Computed values

We ran r2SCAN ΔSCF on r2SCAN+rVV10 geometries on a surface Mo atom (bonded to 10 Mo, and to N and Hf of the adsorbate; 0.1 Å above the adsorbate-free surface's top heavy atom) beside intact adsorbed Hf(NMe2)4 on adsorbate-free Mo (110) facet (adsorbate coverage of 0.89 per nm²) (remark: its lab check passed, but had no case like this) and found that its core-level Mo 3d5/2 binding energy (from the Fermi level, calibrated to one measured line) is 227.71 eV, its core-level Mo 3d5/2 binding-energy shift (relative to the substrate's own line) is -0.18 eV, its initial-state part of the Mo 3d5/2 shift (relative to the substrate's own line) is -0.09 eV and its final-state (screening) part of the Mo 3d5/2 shift (relative to the substrate's own line) is -0.09 eV.